Calculated properties

N on O's site next to N on O's site in monoclinic HfO2 (P21/c) (charge +1, spin 1/2, on the O site with 3 Hf at a mean 2.08 Å and the O site with 3 Hf at a mean 2.08 Å, about C1 symmetry, nucleus: Hf with 6 O at 2.04 to 2.26 Å and 1 N at 2.19 Å, 3.04 Å from the atom with the most spin) was studied in PBEsol on HSE06 geometries (remark: the isotropic part lacks core polarization), where its isotropic component of the ¹⁷⁷Hf hyperfine tensor equals 81.0 MHz and its b(¹⁷⁷Hf) in A∥ = a + 2b equals 6.84 MHz.